Calculated properties

γ-Mg2GeO4 by r2SCAN -> magnetic moment 0.00 μB/atom
Zn2Si2AsP3 in C2 by r2SCAN -> magnetic moment 0.00 μB/atom
CdZn7Se8 in F-43m by HSE06 -> magnetic moment 0.00 μB/atom
CaLa2TiO6 in P2_1/c by r2SCAN+rVV10 -> magnetic moment 0.00 μB/atom
NpSc5Ru6 in Cmmm by r2SCAN (remark: the magnetic order is undecided) -> magnetic moment 0.15 μB/atom
Ru2P in Pnma by r2SCAN -> magnetic moment 0.32 μB/atom
chalcopyrite CuGaTe2 by r2SCAN -> magnetic moment 0.00 μB/atom
Y6Cu2Ag in Immm by r2SCAN+rVV10 -> magnetic moment 0.00 μB/atom
Cu2SBr in I-42d by HSE06+D3 -> magnetic moment 0.25 μB/atom
SrGaSn in P63/mmc by r2SCAN+rVV10 -> magnetic moment 0.00 μB/atom
PtSnO4 in I4_1md by r2SCAN -> magnetic moment 0.00 μB/atom
In2SbTe in I4_1/amd by r2SCAN+rVV10 -> magnetic moment 0.00 μB/atom